Calculated properties

Q: What does HISS give for a neutral missing platinum atom (v(Pt)) (6-fold site) in monoclinic Sr3Pt7Au2 (C2/m, #12) (supercell of 36 atoms)?
A: The density of states within about 0.4 eV of the Fermi level is 0.326 states/eV per atom.

Task: estimate the MACE-MPA-0 (machine-learned potential) result for orthorhombic Ta2MoIr3 (Pmc2_1, #26).
Answer: shear modulus (Hill average) 110.7 GPa, Young's modulus (Hill average) 294.5 GPa, highest zone-centre vibration of the computed cell 180.3 cm⁻¹, energy of mixing from MoIr and TaIr in the Pmma structure 2.444 meV/atom, Poisson's ratio (Hill average) 0.330 and longitudinal speed of sound in a polycrystal 4.897 km/s

Task: estimate the HSE06 hybrid DFT result for monoclinic Ga2Se2S3 (Cm, #8) (remark: doubtful: the cell and its end members may not have kept one structure).
Answer: energy of mixing from Ga2Se5 and Ga2S5 in the I4/m structure -60.85 meV/atom

Task: estimate the mBEEF result for orthorhombic Hf2B3C (Imm2, #44) (remark: doubtful: it includes the strain energy of another functional's geometry).
Answer: energy of mixing from HfB2 and HfC2 in the P6/mmm structure 78.06 meV/atom

Q: What does r2SCAN+D3(BJ)-ATM give for the (110) surface of AgCu4Zn5 (P4/mmm) (4.0 Å film)?
A: The surface energy is 1.44 J/m².

Q: What does r2SCAN meta-GGA give for orthorhombic Ca2MgNi2O6 (Amm2, #38)?
A: The density is 4.288 g/cm³, the mean distance to the nearest neighbour is 1.964 Å, the lattice constant a is 5.145 Å, the lattice constant b is 5.144 Å, the lattice constant c is 18.60 Å and the mean distance from Ca to its nearest neighbour is 2.284 Å.

Task: estimate the SCAN result for orthorhombic Ta3V2Pd (Cmmm, #65) (remark: doubtful: it includes the strain energy of another functional's geometry).
Answer: energy of mixing from V5Pd and Ta5Pd in the Cmmm structure 3.548 meV/atom

Task: estimate the DFT (PBEsol) result for a neutral missing niobium atom (v(Nb)) (site 2 of 3) in tetragonal SrNb7O9 (P4/mmm, #123) (supercell of 34 atoms).
Answer: density of states within about 0.4 eV of the Fermi level 0.246 states/eV per atom

Q: What does r2SCAN+D3(BJ)-ATM+SOC give for rhombohedral LiSbF6 (R-3, #148)?
A: The volume is 12.3 Å³ per atom.

Q: What does DFT (PBEsol) give for a hexagonal Mg2RhSi(10-10) slab (P6_3/mmc, #194) (t_film = 10.8 Å)?
A: The calculated band gap is 0.00 eV.

Q: What does HSE06+D3 give for OsHCl6 (C2/m)?
A: The density is 3.323 g/cm³, the mean distance to the nearest neighbour is 1.999 Å, the lattice constant a is 6.525 Å, the lattice constant b is 10.99 Å, the lattice constant c is 6.161 Å and the β of the conventional cell is 114.0 °.

Task: estimate the HSE06 hybrid DFT result for a trigonal Sr3SSe2(11-20) slab (P-3m1, #164) (t_film = 8.7 Å).
Answer: calculated smallest direct gap 2.849 eV

Task: estimate the DFT-LDA result for monoclinic ZrGe3O8 (P2, #3).
Answer: mean electron mass 0.38 electron masses

Q: What does DFT-LDA give for monoclinic Sc3Ga4AlAs8 (Pm, #6)?
A: The mean electron mass is 0.08 electron masses.

Q: What does DFT-LDA give for a neutral missing cadmium atom (v(Cd)) (site 4 of 5) in monoclinic Cd5ZnS3Se3 (Cm, #8) (24 atoms per supercell, pure elements as reference) (remark: doubtful: it includes the strain energy of another functional's geometry)?
A: The defect formation energy is 3.97 eV.

Task: estimate the r2SCAN+SOC result for an orthorhombic CaSn2Te3(0 0 1) slab (Immm, #71) (t_film = 13.4 Å).
Answer: calculated band gap 0.29 eV

Task: estimate the HSE06 hybrid DFT result for molybdenum replacing platinum (Mo(Pt)) in L12 Pt3Ag (1/24 substitution) (remark: doubtful).
Answer: substitution energy -0.28 eV

Task: estimate the HSE06 hybrid DFT result for a neutral missing aluminum atom (v(Al)) in orthorhombic Mn3AlB4 (Pmmm, #47) (supercell of 32 atoms).
Answer: density of states within about 0.4 eV of the Fermi level 0.228 states/eV per atom, spin polarisation near the Fermi level -26.90 %, net spin moment of the cell 31.86 μB and largest spin moment on one atom 2.861 μB

Task: estimate the optB88-vdW result for a neutral tantalum antisite on the tungsten site (Ta(W)) in tetragonal TaW2 (I4/mmm, #139) (supercell of 27 atoms).
Answer: density of states within about 0.4 eV of the Fermi level 0.500 states/eV per atom

Q: What does vdW-DF-C09 give for a neutral missing titanium atom (v(Ti)) (site 1 of 2) in hexagonal Ti4InGeC2 (P-6m2, #187) (supercell of 32 atoms) (remark: doubtful: the average over energy may be far from the value at the Fermi level itself, and can even change the other way)?
A: The density of states within about 0.4 eV of the Fermi level is 0.416 states/eV per atom.

Task: estimate the DFT (PBEsol) result for a monoclinic Mg2Cd3STe4(0 1 0) slab (Cm, #8) (t_film = 4.5 Å).
Answer: calculated smallest direct gap 2.371 eV

Task: estimate the HSE06 hybrid DFT result for boron replacing aluminum (B(Al)) in monoclinic Ga3Al2Sb5 (C2, #5) (1/8 substitution).
Answer: calculated widest gap near the Fermi level 1.288 eV and calculated gap between filled and empty levels 1.288 eV
Experimentally, Al0.4Ga0.6Sb (alloy, F-43m) has a band gap of 1.16 eV (300 K, cast ingot, p-type 8.6e17 to 2.8e18 cm-3, optical).

Task: estimate the Hartree-Fock result for indium replacing manganese (In(Mn)) (next to 3 Br and 3 Cl) in monoclinic Mn2Cl2BrI (Cm, #8) (1/8 substitution).
Answer: net spin moment of the cell 4 μB and largest spin moment on one atom 4.790 μB

Q: What does SevenNet-l3i5 (machine-learned potential) give for trigonal Zr2O (P-3m1, #164) (remark: doubtful: it relaxed to a cell whose proportions differ from the given one's by over 8%)?
A: The energy of formation is -1.72 eV per atom.

Q: What does DFT (PBEsol) give for a neutral nitrogen antisite on the carbon site (N(C)) in hexagonal Nb2CN (P-6m2, #187) (32 atoms per supercell, pure elements as reference)?
A: The defect formation energy is -1.68 eV.

Task: estimate the HSE06 hybrid DFT result for sulfur replacing nitrogen (S(N)) (6-fold site) in orthorhombic Ba2VN3 (Cmcm, #63) (1/18 substitution).
Answer: calculated widest gap near the Fermi level 0.958 eV, calculated gap between filled and empty levels 0.404 eV, net spin moment of the cell 1 μB and largest spin moment on one atom 0.284 μB

Task: estimate the r2SCAN meta-GGA result for a tetragonal RhNiP(1 0 0) slab (P4/nmm, #129) (t_film = 6.9 Å).
Answer: density of states within about 0.2 eV of the Fermi level 0.459 states/eV per atom

Task: estimate the HSE06 hybrid DFT result for an orthorhombic Pb3CdS4(1 0 0) slab (Imm2, #44) (t_film = 6.1 Å).
Answer: calculated band gap 1.02 eV

Q: What does DFT (PBEsol) give for Zn4S3Te (R3m)?
A: The calculated smallest direct gap is 0.189 eV.

Q: What does MS0 give for a neutral Se-on-S antisite in Ag2HgGeS2Se2 (C2) (32-atom cell, from the pure elements) (remark: doubtful: it includes the strain energy of another functional's geometry)?
A: The defect formation energy is 0.05 eV.

Task: estimate the r2SCAN meta-GGA result for an orthorhombic Ti3Rh(0 0 1) slab (Cmcm, #63) (t_film = 4.4 Å).
Answer: density of states within about 0.2 eV of the Fermi level 1.406 states/eV per atom

Task: estimate the DFT (PBEsol) result for a neutral missing boron atom (v(B)) (site 3 of 3) in orthorhombic HfFeB4 (Cmmm, #65) (24 atoms per supercell, pure elements as reference).
Answer: defect formation energy 1.97 eV